{"formula": "clean TiN(100) surface", "case": "reaction SiMe3(OMe) → C4H11OSi* + H* (by C-H scission, on the surface's metal atoms; SiMe3(OMe) = methoxytrimethylsilane), 1.16 nm² cell, gas at 10 Pa", "xc": "transition-state theory on optB88-vdW//r2SCAN+rVV10", "remark": "r2SCAN+rVV10 missed its lab check on sticking probabilities; assumes that the H is carried off; with estimated vibrations", "log10(r_net / s⁻¹) per site at 150 °C, competing reactions neglected": -7.8, "log10(r_net / s⁻¹) per site at 250 °C, competing reactions neglected": -6.7, "log10(r_net / s⁻¹) per site at 350 °C, competing reactions neglected": -5.9, "log10(r_net / s⁻¹) per site at 450 °C, competing reactions neglected": -5.3}
{"formula": "bare W(110) surface", "case": "reaction Hf(NMe2)4 → C8H23HfN4* + H* (by C-H scission; Hf(NMe2)4 = tetrakis(dimethylamido)hafnium) at a full inhibitor layer of CF3COOH (bound by CF3COOH → C2OF3* + O* + ½ H2; 3.4 per nm²), 1.48 nm² cell, gas at 10 Pa", "xc": "transition-state theory on rev-vdW-DF2//r2SCAN+rVV10", "remark": "not checked against measurements; a product has no bond to the surface, and might desorb; assumes that the H is carried off; from a constrained structure, not a true saddle; the adsorbed precursor is ionized, so this holds only at about one per cell; with estimated vibrations", "log10(r_net / s⁻¹) per site at 150 °C, competing reactions neglected": 4.1, "log10(r_net / s⁻¹) per site at 250 °C, competing reactions neglected": 4.1, "log10(r_net / s⁻¹) per site at 350 °C, competing reactions neglected": 4.0}
{"formula": "bare Ru(0001) surface", "case": "reaction C6H6N* + H2 → aniline + H* at a full inhibitor layer of aniline (bound by aniline → C6H6N* + ½ H2; 1.9 per nm²), 1.57 nm² cell, gas at 10 Pa", "xc": "transition-state theory on r2SCAN+rVV10", "remark": "this method missed its lab check on layers' densities and losses; the loss may only thin the layer", "log10(r_net / s⁻¹) per site at 150 °C, competing reactions neglected": -14.9, "log10(r_net / s⁻¹) per site at 250 °C, competing reactions neglected": -10.3, "log10(r_net / s⁻¹) per site at 350 °C, competing reactions neglected": -7.3, "log10(r_net / s⁻¹) per site at 450 °C, competing reactions neglected": -5.1}
{"formula": "amorphous Al2O3 with 7.2 OH per nm²", "case": "reaction O-H* + AlMe2(OiPr) → O-AlMe2* + iPrOH (AlMe2(OiPr) = isopropoxodimethylaluminium), 1.11 nm² cell, gas at 10 Pa", "xc": "transition-state theory on rev-vdW-DF2//r2SCAN+rVV10", "remark": "this method missed its lab check on sticking probabilities; an unconfirmed saddle; includes a surface proton's move; one patch of a glass that a learned potential made; the slab has a lower form; with estimated vibrations", "log10(r_net / s⁻¹) per site at 150 °C, competing reactions neglected": 4.4, "log10(r_net / s⁻¹) per site at 250 °C, competing reactions neglected": 4.3, "log10(r_net / s⁻¹) per site at 350 °C, competing reactions neglected": 4.3, "log10(r_net / s⁻¹) per site at 450 °C, competing reactions neglected": 4.3}
{"formula": "amorphous SiO₂ surface bearing 4.1 OH groups per nm²", "case": "reaction Ru(tmm)(CO)3 → Ru(tmm)(CO)2* + CO (Ru(tmm)(CO)3 = tricarbonyl(trimethylenemethane)ruthenium) at a full inhibitor layer of benzotriazole (bound by benzotriazole + OH* → C6H4N3* + H2O; 2.1 per nm²), 1.45 nm² cell, gas at 10 Pa", "xc": "transition-state theory on r2SCAN+rVV10", "remark": "not checked against measurements; an unconfirmed saddle; one patch of a glass that a learned potential made; the slab has a lower form; with estimated vibrations", "log10(r_net / s⁻¹) per site at 150 °C, competing reactions neglected": -18.9, "log10(r_net / s⁻¹) per site at 250 °C, competing reactions neglected": -15.6, "log10(r_net / s⁻¹) per site at 350 °C, competing reactions neglected": -13.4}
{"formula": "β-Si3N4(0001) with 6.0 OH and 6.0 NH per nm²", "case": "reaction Ru(cymene)(chd) → Ru(cymene)* + chd (Ru(cymene)(chd) = (1,3-cyclohexadiene)(p-cymene)ruthenium), 1.50 nm² cell, gas at 10 Pa", "xc": "transition-state theory on r2SCAN+rVV10", "remark": "this method missed its lab check on sticking probabilities; a lower path may exist; from a constrained structure, not a true saddle; the slab has a lower form; with estimated vibrations", "log10(r_net / s⁻¹) per site at 150 °C, competing reactions neglected": -32.8, "log10(r_net / s⁻¹) per site at 250 °C, competing reactions neglected": -26.9, "log10(r_net / s⁻¹) per site at 350 °C, competing reactions neglected": -22.8, "log10(r_net / s⁻¹) per site at 450 °C, competing reactions neglected": -19.9}
{"formula": "amorphous Ta₂O₅ surface bearing 4.7 OH groups per nm²", "case": "reaction HfCp(NMe2)3 → Hf(C5H5)(NMe2)2* + NMe2* (HfCp(NMe2)3 = (cyclopentadienyl)tris(dimethylamido)hafnium), 1.27 nm² cell, gas at 10 Pa", "xc": "transition-state theory on rev-vdW-DF2//r2SCAN+rVV10", "remark": "this method missed its lab check on sticking probabilities; one patch of a glass that a learned potential made; the product can fall back, so it assumes a further step that takes 1 s; the slab has a lower form; with estimated vibrations", "log10(r_net / s⁻¹) per site at 150 °C, competing reactions neglected": 0.5, "log10(r_net / s⁻¹) per site at 250 °C, competing reactions neglected": -2.7, "log10(r_net / s⁻¹) per site at 350 °C, competing reactions neglected": -5.1, "log10(r_net / s⁻¹) per site at 450 °C, competing reactions neglected": -6.9}
{"formula": "amorphous TiO₂ surface bearing 4.1 OH groups per nm²", "case": "reaction Ru(PhEt)(Et-chd) → Ru(PhEt)* + Et-chd (Ru(PhEt)(Et-chd) = (1-ethyl-1,4-cyclohexadiene)(ethylbenzene)ruthenium), 1.46 nm² cell, gas at 10 Pa", "xc": "transition-state theory on HSE06-D3(BJ)//r2SCAN+rVV10", "remark": "r2SCAN+rVV10 missed its lab check on sticking probabilities; a higher saddle may lie on the way; a lower path may exist; an upper limit; crowded by its periodic images; its electronic state is in doubt; may be too low, as electrons probably enter the slab's coarsely sampled conduction band; one patch of a glass that a learned potential made", "log10(r_net / s⁻¹) per site at 150 °C, competing reactions neglected": -5.5, "log10(r_net / s⁻¹) per site at 250 °C, competing reactions neglected": -2.1, "log10(r_net / s⁻¹) per site at 350 °C, competing reactions neglected": -1.5, "log10(r_net / s⁻¹) per site at 450 °C, competing reactions neglected": -1.5}
{"formula": "bare Cu(111) surface", "case": "reaction AlMe2(OiPr) → C5H12AlO* + H* (by C-H scission; AlMe2(OiPr) = isopropoxodimethylaluminium) at a full inhibitor layer of acetylacetone (enol) (bound by Hacac → C5H7O2* + ½ H2; 2.7 per nm²), 1.48 nm² cell, gas at 10 Pa", "xc": "transition-state theory on rev-vdW-DF2//r2SCAN+rVV10", "remark": "not checked against measurements; the inhibitors move aside, over an unknown barrier; with estimated vibrations", "log10(r_net / s⁻¹) per site at 150 °C, competing reactions neglected": -12.5, "log10(r_net / s⁻¹) per site at 250 °C, competing reactions neglected": -10.0, "log10(r_net / s⁻¹) per site at 350 °C, competing reactions neglected": -8.6}
{"formula": "bare C54-phase TiSi₂(001)", "case": "reaction Hf(OtBu)4 → Hf(OtBu)3* + OtBu* (Hf(OtBu)4 = tetrakis(tert-butoxo)hafnium), 1.57 nm² cell, gas at 10 Pa", "xc": "transition-state theory on optB88-vdW//r2SCAN+rVV10", "remark": "r2SCAN+rVV10 missed its lab check on sticking probabilities; the product can fall back, so it assumes a further step that takes 1 s; the saddle may be that of another motion; the slab has a lower form", "log10(r_net / s⁻¹) per site at 150 °C, competing reactions neglected": 1.3, "log10(r_net / s⁻¹) per site at 250 °C, competing reactions neglected": 1.5, "log10(r_net / s⁻¹) per site at 350 °C, competing reactions neglected": 1.6, "log10(r_net / s⁻¹) per site at 450 °C, competing reactions neglected": 1.6}
{"formula": "amorphous HfO₂ surface with 6.7 OH groups per nm² after bis(ethylcyclopentadienyl)ruthenium reacts with O-H* to form O-Ru(EtCp)* and release ethylcyclopentadiene", "case": "reaction Ru(EtCp)* + H2 → RuH(EtCp)* + H* (with that H on an atom that held the fragment), 1.19 nm² cell, gas at 10 Pa", "xc": "transition-state theory on rev-vdW-DF2//r2SCAN+rVV10", "remark": "not checked against measurements; one patch of a glass that a learned potential made; the adsorbed molecule has a nearly broken bond; the product can fall back, so it assumes a further step that takes 1 s; the reference surface relaxed to a lower form; with estimated vibrations", "log10(r_net / s⁻¹) per site at 150 °C, competing reactions neglected": -19.1, "log10(r_net / s⁻¹) per site at 250 °C, competing reactions neglected": -17.4, "log10(r_net / s⁻¹) per site at 350 °C, competing reactions neglected": -16.3, "log10(r_net / s⁻¹) per site at 450 °C, competing reactions neglected": -15.5}
{"formula": "Si(100)-(2×1) with two H per dimer, one on each dimer atom", "case": "reaction EtOH → OEt* + H* (by O-H scission, opening one of the surface's Si-Si bonds; EtOH = ethanol), 1.18 nm² cell, gas at 10 Pa", "xc": "transition-state theory on rev-vdW-DF2//r2SCAN+rVV10", "remark": "this method missed its lab check on sticking probabilities", "log10(r_net / s⁻¹) per site at 150 °C, competing reactions neglected": -9.2, "log10(r_net / s⁻¹) per site at 250 °C, competing reactions neglected": -7.3, "log10(r_net / s⁻¹) per site at 350 °C, competing reactions neglected": -6.1, "log10(r_net / s⁻¹) per site at 450 °C, competing reactions neglected": -6.0}